DFT (r2SCAN) run on SrCu2O3 in Cmmm finished: longest Sr bond length in the first coordination shell = 2.637 Å